DFT results

1. clean Ru(0001) surface, reaction SiMe2(tBu)(NMe2) → C8H20NSi* + H* (by C-H scission; SiMe2(tBu)(NMe2) = (tert-butyl)(dimethylamino)dimethylsilane), 1.01 nm² cell: r2SCAN+rVV10 dTS(C–H) of the bond cleaved in the reaction 1.43 Å, lower bound on the imaginary frequency along the reaction coordinate at the transition state 848 cm^-1, zero-point energy difference between the transition state and the separated reactants -0.14 eV